At the DFT (PBE) level, tetragonal Sr2TiHfO6 (space group P4/mmm) (external pressure of 1.5 GPa) shows a lattice constant a of 4.043 Å, a lattice constant c of 8.019 Å, a density of 6.304 g/cm³, a mean distance to the nearest neighbour of 2.143 Å, a shortest distance from Sr to its first shell of neighbours of 2.778 Å and a longest distance from Sr to its first shell of neighbours of 2.918 Å.